First-principles data

Pd₂Pt₆In (space group Imm2)
functional: r²SCAN
cell volume per atom: 15.6 Å³ per atom

C₆H₆Se₄ (space group P2₁), under an applied pressure of 1.5 GPa
functional: DD-r2SCANH+SOC
calculated minimum direct band gap: 1.987 eV

NaSmSe₂ (space group R3̄m)
functional: r²SCAN
density of states within about 0.2 eV of the Fermi energy: 0.618 states/eV per atom
⟨vF⟩: 1.071 10⁵ m/s
spin polarization ratio near the Fermi energy: 99.74 %
largest single-site spin moment (m_max): 5.034 Bohr magnetons

LiK₂F₆ (space group P6̄2m)
functional: TPSS
density of states within about 0.2 eV of the Fermi energy: 1.764 states/eV per atom

Co₂Sn₃ (space group R3̄c)
functional: r²SCAN
cell volume per atom: 19.2 Å³ per atom

ScNb₄Fe₅ (space group P4/mmm)
functional: MACE-MPA-0 (machine-learned potential)
remark: without LO-TO splitting
top zone-centre optical mode: 238 cm⁻¹

Cr2PdTe6 (space group P-31m), at 8 GPa
functional: PBEsol+SOC
net spin moment: 0.54 Bohr magnetons per atom

Co₂Pd₂Pt (space group I4mm)
functional: optPBE-vdW
density of states within about 0.2 eV of the Fermi energy: 1.069 states/eV per atom
spin polarization ratio near the Fermi energy: -44.55 %
largest single-site spin moment (m_max): 1.810 Bohr magnetons